We ran PBE on NbW2Mo2Si10 (space group Fmmm) (remark: doubtful: it includes the strain energy of another functional's geometry) and found that its formation energy is -0.39 eV per atom.

When LaAl2Pb2 (space group P-3m1) is calculated with SevenNet-l3i5 (machine-learned potential), the formation energy is -0.10 eV per atom.

We ran PBE on B2 PdMn (space group Pm-3m) (remark: doubtful: it includes the strain energy of another functional's geometry) and found that its formation energy is -0.16 eV per atom.

When W2C (space group P-31m) is calculated with PW91 (remark: doubtful: it includes the strain energy of another functional's geometry), the formation energy is -0.05 eV per atom. Experiment gives W2C (phase not stated) a formation enthalpy of -6.3 kcal/mol (298 K, combustion calorimetry).

We ran revPBE on Hf2N2S (space group Immm) and found that its formation energy is -1.74 eV per atom.

When CuSnO2 (space group Pm) is calculated with PBE+D3(BJ), the formation energy is -0.89 eV per atom.

We ran PBE on CsLuMn2O6 (space group P-6m2) and found that its formation energy is -1.71 eV per atom.

We ran LDA on SnTiS2Se2 (space group P3m1) (remark: doubtful: it includes the strain energy of another functional's geometry) and found that its formation energy is -0.63 eV per atom.